First-principles data

compound & system & method & remark & result \\
\hline
bare silicon (001) surface with a 2×1 reconstruction & band of the Si-H stretch of SiH bonded to three Si (one mode per cell) at the reacting site after the step SiHCl3(g) → SiCl3* + H* (at the two atoms of one dimer (bare Si and bare Si)), cell area 2.4 nm² & PBEsol & the product may have lower forms & ω$_{harm}$ 2097 cm-1 \\
amorphous SiO2 with 4.1 OH per nm² & band of the O-H stretch of OH bonded to Si (2 modes per cell) at the reacting site before the step O-H* + Si(nPr)Cl3 → O-Si(nPr)Cl2* + HCl, 1.5 nm² cell & r2SCAN+rVV10 & such values missed their lab check in r2SCAN+rVV10; one small patch, and a learned potential made the glass & intensity-weighted average harmonic wavenumber 3842 cm-1; anharmonic frequency (Morse estimate) 3657 cm-1; harmonic wavenumber with deuterium substituted for hydrogen 2798 cm-1 \\